| Formula | System | Method | Remark | +1/0 trap level above the valence band edge of amorphous In3GaZn2O8 [eV] | 0/-1 trap level above the valence band edge of amorphous In3GaZn2O8 [eV] |
|---|---|---|---|---|---|
| Zn_Hf near the a-HfO2/a-In3GaZn2O8 interface | 1.7 Å into the amorphous HfO2 from interface 2, at a site bonded to 6 O | HISS | one site in one model; a metastable level in HSE06; involves a charge at which the stack's own anions bond to each other; the same calculation in HSE06 missed its lab check | 1.28 | 2.61 |